Computed values

GGA-PBEsol gives a (001)-oriented surface of bismuth oxysulphide (Bi2O2S) in Pnnm (7.6 Å film) a surface energy γ of 0.6 J/m².
DFT-LDA predicts that a (001)-oriented surface of NiAu in P4/nmm (6.9 Å film) has a surface energy γ of 1.3 J/m².
r2SCAN meta-GGA predicts that the (101) surface of La4YGa5 in P4/mmm (7.2 Å film) has a surface energy γ of 1.1 J/m².
MACE-MPA-0 (machine-learned potential) gives a (010)-oriented surface of Ba3Cu2O5 in Immm (8.1 Å film) a surface energy γ of 0.5 J/m².